DFT results

Calculations on the Nb_In defect in GaInO₄Zn (R3m, #160) (1 in 4) with WC (remark: doubtful: the moment doesn't fit the electron count, so bands are partly filled on this k-mesh) yield a net spin moment of the cell of 1.313 μB and a largest spin moment on one atom of 1.006 μB.
With r2SCAN, we obtain for the Ag_Pb defect in I₄Na₂Pb (Cmmm, #65) (1 in 4) a net spin moment of the cell of 1 μB and a largest spin moment on one atom of 0.202 μB.
With r2SCAN+rVV10, we obtain for P substituting for O (site 2 of 3) in Sr2SnO4 (P42/ncm) (1 in 16) a net spin moment of the cell of 1 μB and a largest spin moment on one atom of 0.500 μB.
With BEEF-vdW, we obtain for the neutral Ni_Br defect in BrC₂CsN₂Ni (I4/mmm, #139) (28-atom cell) (remark: doubtful: the moment doesn't fit the electron count, so bands are partly filled on this k-mesh) a net spin moment of the cell of 4.556 μB and a largest spin moment on one atom of 1.475 μB.
Calculations on the Ga_Ni defect in Ni₂O₄Si spinel (1 in 16) with PBEsol yield a net spin moment of the cell of 29 μB and a largest spin moment on one atom of 1.555 μB.
Calculations on the Hg_Na defect (6-fold site) in Ge₂Na₂S₆Zn (Cc, #9) (1 in 8) with r2SCAN yield a net spin moment of the cell of 1 μB and a largest spin moment on one atom of 0.321 μB.
Calculations on the N_S defect (site 1 of 3) in BaCaGeS₄ (P2₁/m, #11) (1 in 16) with r2SCAN yield a net spin moment of the cell of 1 μB and a largest spin moment on one atom of 0.639 μB.
Calculations on the S_O defect (3-fold site) in MgNi₄O₈ (R-3m, #166) (1 in 16) with r2SCAN (remark: not the ground state) yield a net spin moment of the cell of 3.999 μB and a largest spin moment on one atom of 1.678 μB.